Simulation summary

Task: estimate the DFT-HSE06 result for a defect pair of a sulfur-for-carbon substitution and a vanadium-for-silicon substitution in 4H-silicon carbide (4H polytype, charge +2, spin 1/2, on the quasi-cubic site of C and the quasi-cubic site of Si, about Cs symmetry, nucleus: V with 4 C at 1.88 to 2.33 Å, 1 S at 2.38 Å and 1 Si at 2.61 Å, part of the defect and with the most spin) (remark: not checked against measurements).
Answer: quadrupole coupling eQVzz/h of ⁵¹V 7.06 MHz and field-gradient asymmetry η 0.87